Relaxed structures from a DFT study of N on As's site at the perfect screw dislocation in GaAs (F-43m)

They can include metastable forms and reference structures, such as a clean host or a free molecule. Learned potentials proposed many of the starting structures, and made any amorphous part.

The defect in the dipole's cell (As287Ga288N, charge -2), relaxed in r2SCAN:
576
Lattice="21.2493 -19.6576 2.0034 20.655 19.6576 -2.0062 0 0 16.0337" pbc="T T T"
Ga 30.112 10.221 -0.975
As 13.843 9.356 -0.752
As 27.785 9.443 -0.765
Ga 13.841 6.903 -0.683
As 25.479 6.168 -0.577
Ga 16.159 10.184 -0.597
Ga 23.131 10.255 -0.573
As 16.157 12.635 -0.556
Ga 25.434 13.554 -0.596
As 18.516 6.122 -0.51
Ga 20.829 6.96 -0.495
As 20.816 9.417 -0.532
As 23.118 12.714 -0.508
Ga 18.463 13.476 -0.468
Ga 18.547 3.669 -0.369
As 18.438 15.928 -0.319
Ga 20.734 16.782 -0.291
Ga 33.493 0.107 -0.004
Ga 40.696 0.395 0.027
As 20.645 19.232 -0.028
Ga 5.781 0.486 0.112
Ga 14.123 -2.955 0.377
Ga 28.022 -2.8 0.441
Ga 30.334 0.282 0.419
As 5.684 2.927 0.383
Ga 35.908 3.541 0.454
As 33.603 2.636 0.625
Ga 8 3.705 0.615
As 11.854 -3.884 0.691
As 8.008 6.171 0.726
As 30.426 -6.909 0.824
Ga 11.812 -6.301 0.772
Ga 31.293 6.928 0.896
As 10.338 9.415 0.972
As 31.292 9.394 0.979
As 9.462 -6.977 1.118
Ga 10.329 6.955 1.054
Ga 32.732 -6.089 1.205
Ga 29.006 3.737 1.214
As 28.959 6.184 1.181
Ga 12.671 10.188 1.209
As 32.715 -3.623 1.264
As 12.727 2.788 1.324
Ga 26.624 10.269 1.279
As 15.019 6.094 1.368
Ga 24.315 6.987 1.433
As 17.329 9.376 1.424
As 24.303 9.447 1.413
As 26.62 12.735 1.358
Ga 14.989 13.444 1.443
Ga 7.04 -2.768 1.528
Ga 15.033 3.637 1.513
As 21.998 6.151 1.515
Ga 17.337 6.922 1.471
Ga 19.642 10.215 1.474
As 19.63 12.669 1.529
Ga 21.938 13.512 1.522
As 4.74 -3.642 1.585
Ga 35.031 -2.928 1.631
As 26.687 2.89 1.553
Ga 22.024 3.694 1.649
As 10.71 -0.567 1.658
As 19.717 2.849 1.67
As 21.901 15.966 1.683
Ga 26.698 0.42 1.847
Ga 12.945 0.372 1.911
As 17.506 -0.452 2.013
As 34.908 -0.485 1.954
As 24.401 -0.395 1.952
Ga 2.268 0.436 2.006
Ga 19.804 0.4 1.953
Ga 37.209 0.361 2.033
As 6.952 -0.332 2.095
As 19.991 -16.812 2.298
Ga 22.294 -15.956 2.309
As 22.208 -3.69 2.275
Ga 17.573 -2.904 2.265
Ga 24.516 -2.834 2.307
As 22.278 -13.501 2.443
As 19.925 -6.993 2.435
Ga 22.239 -6.144 2.434
As 15.271 -3.754 2.398
As 37.157 2.805 2.399
Ga 4.526 3.733 2.405
Ga 17.599 -12.771 2.496
Ga 24.59 -12.658 2.513
As 17.612 -10.304 2.542
As 24.595 -10.2 2.54
Ga 19.926 -9.453 2.488
Ga 15.279 -6.21 2.536
As 15.285 -13.629 2.599
As 26.922 -6.895 2.594
As 29.289 -3.612 2.59
Ga 10.612 -2.914 2.611
Ga 26.91 -9.348 2.671
As 9.173 3.016 2.717
Ga 32.471 3.612 2.723
Ga 12.964 -9.489 2.759
As 12.97 -7.034 2.772
Ga 29.257 -6.072 2.771
As 32.473 6.087 2.839
Ga 30.053 0.597 2.935
Ga 30.117 10.237 3.032
Ga 9.071 0.611 3.065
As 11.523 6.114 3.129
As 33.926 -7.024 3.202
Ga 8.292 -6.104 3.186
As 30.124 3.006 3.242
Ga 11.523 3.648 3.222
Ga 27.799 6.982 3.234
As 27.791 9.446 3.249
Ga 31.61 -2.894 3.334
Ga 13.845 6.92 3.332
As 13.837 9.376 3.265
As 8.315 -3.63 3.362
As 25.477 6.175 3.429
Ga 16.159 10.185 3.416
Ga 23.128 10.248 3.435
Ga 25.43 13.545 3.405
Ga 25.507 3.717 3.539
As 18.508 6.111 3.499
Ga 20.824 6.953 3.511
As 20.813 9.409 3.476
As 16.154 12.636 3.459
As 23.116 12.705 3.499
Ga 18.462 13.478 3.544
As 36.239 -3.768 3.595
As 16.219 2.815 3.58
Ga 18.535 3.655 3.64
Ga 38.528 -2.912 3.712
Ga 3.543 -2.835 3.65
As 23.195 2.884 3.669
As 18.436 15.932 3.699
Ga 20.73 16.787 3.726
As 27.923 -0.334 3.882
Ga 23.26 0.433 3.93
As 38.456 -0.461 3.972
As 3.379 -0.394 3.993
As 20.973 -0.425 3.974
Ga 16.268 0.374 3.957
Ga 40.741 0.396 4.016
As 20.635 19.236 4.008
As 13.938 -0.48 4.062
Ga 33.91 0.341 4.085
Ga 5.647 0.441 4.076
Ga 21.042 -2.874 4.247
As 23.472 -16.772 4.289
Ga 18.807 -16.006 4.335
As 18.74 -3.728 4.283
As 31.671 -0.573 4.346
Ga 18.763 -6.183 4.432
As 25.705 -3.636 4.375
Ga 14.079 -2.926 4.384
Ga 28.017 -2.767 4.432
As 5.704 2.909 4.394
As 18.794 -13.548 4.477
As 25.758 -13.472 4.524
Ga 21.104 -12.701 4.456
As 21.103 -10.243 4.494
Ga 23.419 -9.398 4.527
As 16.454 -7.026 4.524
As 23.415 -6.941 4.465
Ga 35.972 3.619 4.466
Ga 14.135 -12.777 4.644
Ga 16.453 -9.484 4.562
Ga 25.733 -6.092 4.552
As 33.673 2.772 4.64
Ga 28.073 -12.647 4.693
As 14.144 -10.32 4.713
As 28.078 -10.196 4.698
As 11.746 -3.664 4.677
Ga 7.993 3.837 4.676
As 30.419 -6.962 4.842
Ga 11.761 -6.152 4.772
As 7.986 6.259 4.752
Ga 30.407 -9.412 4.928
Ga 31.286 6.929 4.902
As 10.341 9.416 4.989
As 31.29 9.395 4.983
As 9.453 -6.952 5.133
Ga 10.333 6.963 5.064
Ga 32.773 -6.29 5.203
As 28.957 6.176 5.219
As 32.811 -3.879 5.274
Ga 28.954 3.716 5.311
Ga 12.672 10.182 5.251
Ga 26.614 10.276 5.282
As 12.721 2.741 5.365
As 15.012 6.082 5.382
Ga 24.31 6.983 5.443
As 17.328 9.371 5.435
As 24.299 9.442 5.422
As 26.606 12.732 5.368
Ga 7.059 -2.81 5.504
Ga 15.031 3.616 5.534
As 21.995 6.151 5.523
Ga 17.334 6.914 5.482
Ga 19.643 10.213 5.483
As 19.633 12.67 5.538
Ga 14.987 13.441 5.461
Ga 21.944 13.516 5.531
As 4.746 -3.657 5.586
Ga 35.08 -2.965 5.608
As 26.642 2.917 5.567
Ga 9.035 0.56 5.675
As 19.716 2.848 5.675
Ga 22.025 3.695 5.654
As 21.912 15.972 5.692
Ga 26.722 0.468 5.836
Ga 19.791 0.398 5.927
As 17.504 -0.46 5.959
As 35.133 -0.519 5.975
As 6.826 -0.387 6.029
As 24.418 -0.382 5.964
Ga 37.37 0.363 6.042
Ga 12.853 0.334 6.126
Ga 2.271 0.436 6.058
As 19.999 -16.813 6.301
Ga 22.299 -15.963 6.313
As 22.209 -3.684 6.288
Ga 17.565 -2.909 6.26
Ga 24.515 -2.824 6.321
As 22.282 -13.506 6.45
As 19.928 -6.984 6.449
Ga 22.24 -6.138 6.447
As 15.264 -3.761 6.379
As 37.188 2.802 6.4
Ga 4.523 3.732 6.389
Ga 17.621 -12.741 6.507
Ga 24.592 -12.661 6.523
As 24.588 -10.208 6.548
Ga 19.934 -9.441 6.5
Ga 15.279 -6.216 6.53
As 15.311 -13.576 6.615
As 17.621 -10.282 6.556
As 26.903 -6.926 6.597
As 29.228 -3.654 6.576
Ga 12.961 -9.488 6.733
Ga 26.907 -9.38 6.673
As 12.962 -7.03 6.719
As 9.167 2.876 6.652
Ga 29.228 -6.105 6.771
Ga 10.611 -3.013 6.825
Ga 32.436 3.62 6.771
As 32.46 6.093 6.849
As 31.644 -0.598 6.915
Ga 30.112 10.229 7.042
As 10.697 -0.586 7.08
As 11.507 6.112 7.137
Ga 8.272 -6.111 7.206
Ga 31.571 -3.023 7.159
Ga 11.479 3.649 7.201
Ga 27.777 7.021 7.236
As 33.922 -7.033 7.271
As 30.111 2.883 7.275
Ga 13.838 6.907 7.346
As 13.837 9.364 7.288
As 27.779 9.468 7.255
As 8.274 -3.652 7.402
As 25.471 6.178 7.441
Ga 16.158 10.181 7.426
Ga 23.134 10.253 7.445
Ga 25.436 13.55 7.422
As 18.519 6.12 7.51
Ga 20.833 6.957 7.524
As 20.819 9.414 7.487
As 16.153 12.632 7.471
As 23.12 12.712 7.511
As 36.225 -3.77 7.619
As 16.247 2.818 7.597
Ga 25.492 3.72 7.582
Ga 18.46 13.476 7.554
Ga 38.515 -2.914 7.73
Ga 3.558 -2.828 7.656
As 23.181 2.885 7.681
Ga 18.551 3.667 7.651
As 18.433 15.929 7.71
Ga 20.728 16.783 7.733
As 27.754 -0.405 7.915
Ga 33.791 0.296 7.902
Ga 23.225 0.432 7.926
As 38.445 -0.469 8.043
As 3.473 -0.383 8.017
As 20.929 -0.422 7.979
Ga 16.436 0.381 7.963
As 20.632 19.231 8.016
As 14.191 -0.502 8.05
Ga 40.719 0.394 8.056
Ga 5.778 0.485 8.135
Ga 29.95 0.577 8.23
As 23.467 -16.769 8.303
Ga 18.826 -15.998 8.345
As 18.725 -3.721 8.291
Ga 21.03 -2.871 8.256
Ga 18.754 -6.177 8.443
As 25.692 -3.657 8.382
Ga 14.125 -2.953 8.394
As 5.683 2.927 8.403
As 18.804 -13.543 8.484
As 25.76 -13.47 8.537
Ga 21.111 -12.7 8.463
As 21.106 -10.245 8.503
Ga 23.418 -9.402 8.538
As 16.442 -7.017 8.536
As 23.41 -6.949 8.475
Ga 28.011 -2.819 8.478
Ga 35.962 3.591 8.458
Ga 16.445 -9.476 8.574
Ga 25.725 -6.107 8.561
As 33.658 2.721 8.625
Ga 7.999 3.707 8.635
Ga 14.126 -12.757 8.657
Ga 28.068 -12.625 8.738
As 14.125 -10.289 8.722
As 28.075 -10.178 8.724
As 11.856 -3.881 8.708
As 8.008 6.173 8.748
As 30.404 -6.945 8.848
Ga 11.814 -6.298 8.789
Ga 30.409 -9.4 8.941
Ga 31.293 6.942 8.92
As 10.335 9.422 9
As 31.295 9.405 8.997
As 9.463 -6.971 9.135
Ga 10.329 6.96 9.077
Ga 32.719 -6.156 9.214
As 28.945 6.248 9.214
Ga 12.658 10.224 9.246
As 32.71 -3.7 9.274
As 12.728 2.789 9.343
Ga 28.966 3.823 9.279
Ga 26.625 10.271 9.308
As 15.021 6.096 9.39
As 17.329 9.378 9.446
As 24.304 9.448 9.435
As 26.622 12.736 9.381
Ga 7.041 -2.769 9.546
Ga 15.035 3.637 9.533
As 22.001 6.15 9.537
Ga 17.339 6.923 9.49
Ga 24.316 6.989 9.459
Ga 19.643 10.215 9.492
As 19.629 12.669 9.548
Ga 14.973 13.462 9.458
Ga 21.938 13.511 9.541
As 4.742 -3.645 9.604
Ga 35.027 -2.928 9.605
As 26.671 2.9 9.569
As 10.712 -0.566 9.675
As 19.721 2.848 9.693
Ga 22.029 3.692 9.677
As 21.899 15.964 9.703
Ga 12.947 0.372 9.929
Ga 26.613 0.428 9.888
As 17.511 -0.452 10.036
As 34.869 -0.498 9.966
As 24.339 -0.398 9.978
Ga 2.258 0.436 10.037
Ga 19.81 0.4 9.984
Ga 37.181 0.352 10.045
As 6.954 -0.332 10.114
As 19.998 -16.811 10.319
Ga 22.298 -15.955 10.329
As 22.203 -3.691 10.294
Ga 17.575 -2.904 10.286
Ga 24.51 -2.835 10.331
As 15.273 -3.752 10.416
As 37.15 2.799 10.416
Ga 4.525 3.737 10.426
As 22.279 -13.5 10.462
Ga 17.617 -12.752 10.512
Ga 24.59 -12.658 10.532
Ga 19.931 -9.447 10.507
As 19.925 -6.99 10.454
Ga 22.237 -6.142 10.456
As 15.304 -13.594 10.612
As 17.618 -10.29 10.56
As 24.592 -10.202 10.559
As 26.91 -6.9 10.611
Ga 15.282 -6.207 10.554
As 29.266 -3.617 10.587
Ga 10.614 -2.914 10.63
Ga 26.905 -9.349 10.688
Ga 30.131 0.565 10.733
As 9.174 3.018 10.735
Ga 12.967 -9.482 10.777
As 12.972 -7.03 10.79
Ga 29.237 -6.067 10.783
Ga 32.471 3.62 10.769
As 32.478 6.091 10.853
Ga 9.073 0.612 11.082
As 11.523 6.119 11.148
Ga 30.118 10.236 11.056
Ga 8.293 -6.104 11.205
As 30.135 2.968 11.212
Ga 11.524 3.651 11.241
As 33.896 -6.976 11.262
Ga 31.578 -2.791 11.252
Ga 13.843 6.932 11.349
Ga 27.802 6.983 11.288
As 13.833 9.392 11.286
As 27.792 9.447 11.283
As 8.317 -3.63 11.38
Ga 16.155 10.199 11.431
Ga 25.431 13.544 11.425
As 18.51 6.11 11.517
As 25.48 6.175 11.456
Ga 20.825 6.952 11.531
As 20.814 9.409 11.494
Ga 23.129 10.248 11.455
As 16.144 12.651 11.473
As 23.117 12.705 11.517
As 36.203 -3.75 11.607
As 16.222 2.812 11.597
Ga 25.518 3.715 11.572
Ga 18.454 13.486 11.558
Ga 38.495 -2.904 11.73
Ga 3.542 -2.837 11.668
As 23.205 2.882 11.698
Ga 18.538 3.654 11.66
As 18.419 15.939 11.712
Ga 20.717 16.788 11.741
As 27.954 -0.301 11.829
As 38.378 -0.458 12.023
As 3.381 -0.396 12.014
As 20.983 -0.422 12.011
Ga 16.27 0.372 11.978
Ga 23.275 0.432 11.986
As 20.621 19.237 12.021
As 13.939 -0.481 12.081
Ga 33.688 0.259 12.09
Ga 5.648 0.442 12.095
Ga 40.683 0.393 12.051
As 23.47 -16.77 12.311
As 18.743 -3.726 12.303
Ga 21.047 -2.873 12.271
As 31.467 -0.624 12.296
Ga 18.802 -16.01 12.353
As 25.723 -3.62 12.387
Ga 14.081 -2.927 12.402
Ga 28.037 -2.718 12.445
As 5.706 2.912 12.411
As 18.794 -13.549 12.495
As 25.761 -13.465 12.543
Ga 21.105 -12.699 12.476
As 21.107 -10.241 12.513
Ga 23.422 -9.391 12.547
As 16.455 -7.024 12.544
As 23.423 -6.934 12.484
Ga 18.764 -6.181 12.453
Ga 35.936 3.593 12.484
Ga 16.456 -9.481 12.582
Ga 25.742 -6.073 12.573
Ga 14.141 -12.773 12.664
Ga 28.075 -12.633 12.713
As 14.147 -10.317 12.731
As 28.083 -10.179 12.716
As 11.747 -3.665 12.695
As 33.646 2.724 12.664
Ga 7.995 3.843 12.693
Ga 11.762 -6.152 12.791
As 7.988 6.266 12.768
Ga 30.407 -9.375 12.949
As 30.42 -6.918 12.857
Ga 31.291 6.913 12.927
As 10.341 9.435 13.002
As 31.292 9.383 13.002
Ga 10.334 6.977 13.079
As 9.455 -6.953 13.153
As 28.981 6.107 13.242
Ga 32.741 -6.14 13.26
As 32.722 -3.702 13.329
Ga 12.665 10.221 13.263
Ga 26.614 10.276 13.31
As 12.721 2.739 13.38
Ga 29.018 3.613 13.355
As 15.014 6.079 13.391
As 17.327 9.375 13.446
As 24.3 9.441 13.442
As 26.605 12.732 13.39
Ga 7.06 -2.81 13.52
Ga 15.031 3.614 13.547
As 21.995 6.151 13.543
Ga 17.333 6.918 13.496
Ga 24.311 6.981 13.466
Ga 19.642 10.216 13.497
As 19.632 12.673 13.549
Ga 14.98 13.469 13.477
Ga 21.943 13.517 13.544
As 4.748 -3.658 13.603
Ga 35.027 -2.939 13.621
As 26.674 2.903 13.591
Ga 9.037 0.561 13.689
As 19.72 2.848 13.695
Ga 22.029 3.695 13.676
As 21.911 15.973 13.701
Ga 26.842 0.457 13.864
As 17.507 -0.461 13.981
As 34.937 -0.517 14.034
As 6.83 -0.388 14.043
As 24.499 -0.376 14.002
Ga 19.794 0.397 13.956
Ga 12.85 0.332 14.143
Ga 37.21 0.344 14.093
Ga 2.261 0.438 14.07
As 19.984 -16.813 14.325
Ga 22.29 -15.961 14.333
As 22.223 -3.679 14.308
Ga 17.566 -2.91 14.279
Ga 24.535 -2.82 14.336
As 15.265 -3.763 14.397
As 37.149 2.79 14.426
Ga 4.523 3.736 14.404
As 22.284 -13.501 14.469
Ga 17.612 -12.751 14.524
Ga 24.598 -12.647 14.541
Ga 19.932 -9.442 14.518
As 19.932 -6.984 14.467
Ga 15.278 -6.219 14.549
Ga 22.246 -6.135 14.464
As 15.302 -13.594 14.632
As 17.62 -10.288 14.574
As 24.606 -10.187 14.566
As 26.951 -6.869 14.613
As 29.323 -3.501 14.586
Ga 26.929 -9.336 14.689
As 12.961 -7.035 14.738
As 9.168 2.876 14.666
Ga 12.961 -9.494 14.753
Ga 29.284 -5.984 14.784
Ga 10.61 -3.014 14.842
Ga 32.423 3.588 14.796
As 32.463 6.069 14.87
As 10.695 -0.587 15.096
As 11.508 6.112 15.148
Ga 8.271 -6.112 15.225
Ga 31.622 -2.495 15.231
Ga 11.479 3.649 15.214
Ga 27.796 6.986 15.245
As 33.91 -6.986 15.286
As 30.177 2.681 15.31
As 8.273 -3.653 15.419
As 36.201 -3.745 15.636
As 16.244 2.817 15.61
Ga 25.508 3.707 15.596
Ga 38.495 -2.911 15.747
Ga 3.557 -2.826 15.668
As 23.192 2.882 15.698
N 31.802 -0.697 15.797
Ga 23.262 0.429 15.943
As 38.414 -0.465 16.043
As 3.478 -0.381 16.023
As 20.954 -0.42 15.997
As 27.97 -0.384 15.967
Ga 16.43 0.381 15.978
As 14.187 -0.503 16.066
As 23.466 -16.767 16.319
As 18.729 -3.721 16.308
Ga 21.036 -2.869 16.271
Ga 18.796 -16.011 16.366
As 25.71 -3.654 16.402
As 18.792 -13.553 16.502
Ga 21.103 -12.704 16.48
As 21.106 -10.247 16.519
As 23.421 -6.946 16.491
Ga 18.754 -6.178 16.459
As 25.764 -13.464 16.552
Ga 16.442 -9.482 16.591
Ga 23.421 -9.399 16.553
As 16.442 -7.02 16.553
Ga 25.739 -6.101 16.574
Ga 14.122 -12.772 16.677
As 14.125 -10.301 16.74
As 28.084 -10.163 16.738
Ga 28.072 -12.613 16.752
Ga 30.415 -9.372 16.952
